Q: What does DFT-HSE06 give for a (10$\bar{1}$1) slab of silver zirconium chloride Ag$_2$ZrCl$_6$ (space group R$\bar{3}$, No. 148) (10.9-Å-thick slab)?
A: The conduction band minimum below the vacuum level is 4.0 eV.

Task: estimate the DFT-PBEsol result for a (001) slab of strontium cobalt germanide SrCo$_4$Ge$_6$ (space group I$\bar{4}$2m, No. 121) (8.5-Å-thick slab).
Answer: conduction band minimum below the vacuum level 4.3 eV

Q: What does HLE16 give for a sheet of alpha-MgCl2 (space group R-3m) (2 layers)?
A: The conduction band minimum below the vacuum level is 2.6 eV.

Q: What does HISS give for a (001) slab of copper zirconium sulfide Cu$_2$ZrS$_3$ (space group C2/m, No. 12) (12.8-Å-thick slab)?
A: The conduction band minimum below the vacuum level is 3.8 eV.

Task: estimate the DFT-HSE06 result for the (100) surface of In4GeS3 (space group Pmmn) (5.5 Å film) (remark: doubtful: this k-mesh is coarse for a metal).
Answer: conduction band minimum below the vacuum level 3.8 eV

Task: estimate the PBEsol+U result for the (010) surface of Cr2O3 (space group Immm) (5.8 Å film) (remark: not the ground state).
Answer: conduction band minimum below the vacuum level 4.3 eV
When Cr2O3 (R-3c) is measured, the electron affinity is 3.93 eV.

Task: estimate the DFT-r2SCAN result for V substituting for Hf (next to 6 S) in a sheet of Hf2SnS5Se (1 in 6).
Answer: conduction band minimum below the vacuum level 6.1 eV

Task: estimate the WC result for neutral antisite Te on the Se sublattice in a sheet of As2 Se1 Te2 (calculated in a cell of 60 atoms).
Answer: conduction band minimum below the vacuum level 4.1 eV

Q: What does DFT-HSE06 give for a (100) slab of cesium rhodium oxide Cs$_4$RhO$_4$ (space group I4/m, No. 87) (4.3-Å-thick slab) (remark: not the ground state)?
A: The conduction band minimum below the vacuum level is 1.2 eV.

Task: estimate the DFT-r2SCAN result for a Cu2 S1 Se2 Si1(100) slab (space group Cmc2$_1$, No. 36) (17.0-Å-thick slab).
Answer: conduction band minimum below the vacuum level 3.6 eV

Q: What does DFT-PBEsol give for the (10-10) surface of CdZn2Se3 (space group P31m) (12.2 Å film)?
A: The conduction band minimum below the vacuum level is 4.1 eV.

Task: estimate the DFT-PBEsol result for a Cl3 I2 In5(010) slab (space group C2/m, No. 12) (7.2-Å-thick slab) (remark: doubtful: the cell's symmetry or starting geometry may have kept it from a lower structure).
Answer: conduction band minimum below the vacuum level 4.1 eV

Task: estimate the SCAN result for a (100) slab of magnesium mercury zinc sulfide MgHgZnS$_3$ (space group Imm2, No. 44) (7.9-Å-thick slab).
Answer: conduction band minimum below the vacuum level 4.2 eV

Task: estimate the r2SCAN+D3(BJ) result for a two-dimensional crystal of zirconium platinum selenide ZrPtSe$_4$ (space group C2/m, No. 12) (2L).
Answer: conduction band minimum below the vacuum level 4.8 eV

Q: What does AM05 give for Zn substituting for Hg in a sheet of CdHgTe2 (1 in 8) (remark: doubtful)?
A: The conduction band minimum below the vacuum level is 3.5 eV.

Q: What does DFT-r2SCAN give for the (100) surface of Li2HgSiSe4 (space group I-42m) (14.3 Å film)?
A: The conduction band minimum below the vacuum level is 4.1 eV.

Task: estimate the DFT-PBEsol result for the (100) surface of InGa5N6 (space group C2) (4.9 Å film).
Answer: conduction band minimum below the vacuum level 4.6 eV

Task: estimate the DFT-HSE06 result for the (001) surface of Ag4SiO4 (space group P42/n) (4.6 Å film).
Answer: conduction band minimum below the vacuum level 4.9 eV

Q: What does DFT-PBEsol give for a Pb4 S1 Se3(010) slab (space group C2/m, No. 12) (10.7-Å-thick slab)?
A: The conduction band minimum below the vacuum level is 4.3 eV.

Q: What does HISS give for the (001) surface of ThCrS3 (space group Pnma) (8.8 Å film) (remark: not the ground state; doubtful)?
A: The conduction band minimum below the vacuum level is 3.6 eV.

Task: estimate the HSEsol result for a (010) slab of indium aluminum phosphide In$_3$Al$_2$P$_5$ (space group Cm, No. 8) (8.1-Å-thick slab).
Answer: conduction band minimum below the vacuum level 3.9 eV

Task: estimate the DFT-r2SCAN result for the (010) surface of Al5NP3As (space group Imm2) (5.7 Å film).
Answer: conduction band minimum below the vacuum level 5.1 eV

Q: What does DFT (LDA) give for a two-dimensional crystal of Bi2 S2 Se1 (space group R$\bar{3}$m, No. 166) (number of layers: 1)?
A: The conduction band minimum below the vacuum level is 5.5 eV.

Task: estimate the TASK result for a (001) slab of magnesium niobium sulfide MgNb$_2$S$_4$ (space group Pnnm, No. 58) (5.0-Å-thick slab).
Answer: conduction band minimum below the vacuum level 4.2 eV